Computed values

We ran PBEsol on rescaled r2SCAN geometries on the Cl-H pair (Cl off-centre on a vacant Ru site and interstitial H) in Ru (P6_3/mmc, hexagonal) (96-site cell, pair separation 2.13 Å, no common host neighbours, Cl with 3 and H with 3 Ru neighbours) (remark: not checked against measurements; may include binding to the vacancy beside Cl) and found that its binding energy E_b (positive values indicate an attractive interaction) is 0.179 eV.
When the F-F pair (F off-centre on a vacant Al site) in Al (Fm-3m, cubic) (108-site supercell, 2.27 Å apart on lattice sites 3.99 Å apart, 2 shared host neighbours, each F beside 3 Al) is calculated with RPBE on rescaled r2SCAN geometries (remark: the same calculation in r2SCAN missed its lab check on indium's pairs in Cu and Ag; may include binding to the vacancy beside F; the interaction reaches far, so further shells and periodic images may matter), the binding energy E_b (positive values indicate an attractive interaction) is 0.344 eV.
When one Br atom + pristine 1L-WS2 (1H phase, no substrate) is calculated with RPBE-D3(0) on r2SCAN+rVV10 geometries (remark: barely checked against measurements), the adsorption energy at the most favorable site (isolated-atom reference, positive if exothermic) is 0.71 eV and the deepest-site energy with respect to half a Br2 molecule is 0.40 eV.
When the Zn-Cl pair (Zn on Cu's site and Cl on Cu's site) in Cu (Fm-3m, cubic) (4.39 Å pair in a 108-site cell, parent sites 4.37 Å apart, 2 host atoms common to both first shells) is calculated with r²SCAN (remark: this method missed its lab check on indium's pairs in Cu and Ag), the binding energy E_b (positive values indicate an attractive interaction) is -0.011 eV.
When lone calcium atom on a free-standing one-layer 1T-PtSe2 membrane with one missing Se atom in the top face is calculated with HSE06+rVV10 on r2SCAN+rVV10 geometries (remark: the same calculation in r2SCAN+rVV10 missed its lab check), the adsorption energy at the most stable site, relative to the isolated atom (positive = bound) is 4.29 eV, the transition-state energy relative to the isolated atom, for passage through the sheet is -1.81 eV, the most favourable site energy, adatom on the perfect sheet taken as zero is -1.60 eV and the relative energy of the pass-through transition state (zero: adatom on pristine sheet) is 0.88 eV.
We ran RPBE on r2SCAN+rVV10 geometries on one niobium atom on an unsupported 1H-MoTe2 monolayer with a pair of tellurium vacancies stacked directly above one another in the two faces (remark: the same calculation in r2SCAN+rVV10 missed its lab check) and found that its adsorption energy at the most stable site, relative to the isolated atom (positive = bound) is 5.26 eV, its transition-state energy relative to the isolated atom, for passage through the sheet is -4.36 eV, its most favourable site energy, adatom on the perfect sheet taken as zero is -3.56 eV and its relative energy of the pass-through transition state (zero: adatom on pristine sheet) is -2.66 eV.
When one zirconium atom on an unsupported 1T-HfSe2 monolayer with two selenium vacancies, one on each side, at the closest possible distance is calculated with RPBE on r2SCAN+rVV10 geometries (remark: the same calculation in r2SCAN+rVV10 missed its lab check; the empty opening is metastable), the adsorption energy at the most stable site, relative to the isolated atom (positive = bound) is 4.71 eV, the transition-state energy relative to the isolated atom, for passage through the sheet is -3.39 eV, the most favourable site energy, adatom on the perfect sheet taken as zero is -0.33 eV and the relative energy of the pass-through transition state (zero: adatom on pristine sheet) is 0.99 eV.
When one F atom on free-standing graphene with a divacancy rebuilt as three pentagons and three heptagons is calculated with RPBE-D3(0) on r2SCAN+rVV10 geometries (remark: barely checked against measurements), the adsorption energy at the most favorable site (isolated-atom reference, positive if exothermic) is 2.78 eV, the deepest-site energy with respect to half a F2 molecule is -1.81 eV and the energy of the most stable site referenced to the pristine-sheet adatom is -1.25 eV.